First-principles data

Formula; Symmetry; Theory; Volume [Å^3/atom]
Sr2PbTiO6; P4/mmm; PBEsol; 13.4